* ordered Cs0.5Na0.5O (#194): DFT (r2SCAN) ε(0) 9.5